Computed values

Within PBEsol+D3(BJ), NaClF6 (R-3) (remark: without LO-TO splitting) is found to have a maximum zone-center phonon frequency (no LO-TO splitting) of 580 cm⁻¹. HgAg2GeSe4 (I-42m) (lattice parameters set to K2HgGeSe4 values) was studied in hybrid DFT (HSE06), where its mean nearest-neighbor separation equals 2.676 Å and its ⟨d⟩ from the Ag site to its 14 NNs equals 3.656 Å. Within DFT (PBEsol), IrCoTa2Zr2Si4 (C222) is found to have a mean Ir–neighbor distance (8 nearest neighbors) of 2.641 Å. HfZr3C (Pm-3m) was studied in DFT-LDA, where its DOS near E_F (about ±0.2 eV) equals 1.163 states/eV per atom. Within HISS, GeS2 (P3121) is found to have a lowest zone-center optical phonon frequency (negative if imaginary) of 57.52 cm⁻¹. Y2HfTiN2O4 (C2) was studied in optB88-vdW+U, where its cell volume per atom equals 13 Å3/atom. Within LDA (VWN), AlCuNiNb (P6_3mc) is found to have a DOS near E_F (about ±0.2 eV) of 0.532 states/eV per atom. Within hybrid DFT (HSE06), ZnPd3 (Pm-3m) (-0.75% (001) biaxial strain) is found to have a cell volume per atom of 15 Å3/atom. Within hybrid DFT (HSE06), Ga2Ti6O (Fm-3m) is found to have a cell volume per atom of 15 Å3/atom. CsCl-type ammonium chloride (P-43m) was studied in r2SCAN+D4, where its cell volume per atom equals 9 Å3/atom. Within RPA@r2SCAN, lithium aluminum ditelluride (P-3m1) is found to have a formation enthalpy of -0.8 eV atom⁻¹. AlB4N5 (I-4m2) was studied in DFT (PBEsol), where its lowest zone-center optical phonon frequency (negative if imaginary) equals 244.0 cm⁻¹, its mean high-frequency relative permittivity equals 4.790, its κ_l,avg (300 K) equals 248.3 W/m-K, its κ_lat ⊥ c at 300 K equals 305.6 W/m-K, its isotropic average of the lattice thermal conductivity tensor at 300 K in the absence of isotopic disorder equals 287.4 W/m-K and its static refractive index n(0) averaged over directions equals 2.188.